DFT results

Task: estimate the revTPSS result for Au<sub>6</sub>GeRb<sub>2</sub>Sn (space group R3m, rhombohedral).
Answer: average DOS within approximately ±0.2 eV of the Fermi level 0.163 states/eV per atom

Q: What does r2SCAN give for Al<sub>2</sub>Ca<sub>6</sub>O (space group Fm-3m, cubic) (on the lattice of Ca6In2O)?
A: The average DOS within approximately ±0.2 eV of the Fermi level is 1.011 states/eV per atom, the C<sub>11</sub> is 27.50 GPa, the C<sub>12</sub> is 37.38 GPa and the C<sub>44</sub> is 34.06 GPa.

Q: What does HSE06 give for Y2Cr2C3 (space group C2/m) (-2% biaxial strain in the (001) plane)?
A: The average DOS within approximately ±0.2 eV of the Fermi level is 0.385 states/eV per atom, the E<sub>strained</sub> − E<sub>unstrained</sub> is 10.36 meV per atom and the direction-averaged in-plane stress σ<sub>ip</sub> (positive for tension) is -6.258 GPa.

Q: What does r2SCAN+D3(BJ)-ATM give for AgNb<sub>8</sub> (space group I4/mmm, tetragonal)?
A: The average DOS within approximately ±0.2 eV of the Fermi level is 0.935 states/eV per atom.

Task: estimate the HSE06 result for C<sub>5</sub>MoSi<sub>3</sub>V (space group P3m1, trigonal) (on the lattice of TaMoSi3C5).
Answer: average DOS within approximately ±0.2 eV of the Fermi level 0.196 states/eV per atom

Q: What does PBEsol give for AlAuB<sub>2</sub>V<sub>4</sub> (space group P-6m2, hexagonal)?
A: The average DOS within approximately ±0.2 eV of the Fermi level is 0.468 states/eV per atom, the G<sub>H</sub> is 96.75 GPa, the Hill Young's modulus E<sub>H</sub> is 245.6 GPa, the C<sub>11</sub> is 296.0 GPa, the C<sub>12</sub> is 117.9 GPa and the C<sub>13</sub> is 113.6 GPa.

Q: What does mBEEF give for Mn2FePtPd2 (space group P4mm) (remark: not the ground state)?
A: The average DOS within approximately ±0.2 eV of the Fermi level is 0.487 states/eV per atom, the spin polarization near the Fermi level is -46.61 % and the max. atomic spin moment m<sub>s</sub> is 4.122 μB.

Task: estimate the LDA result for AlCu<sub>5</sub>Hg<sub>2</sub> (space group I4/mmm, tetragonal).
Answer: average DOS within approximately ±0.2 eV of the Fermi level 0.248 states/eV per atom